Computed values

Within DFT-r2SCAN, orthorhombic Ge2N2O in #36 is found to have a highest Gamma-point phonon wavenumber of the calculated cell of 912.9 cm⁻¹.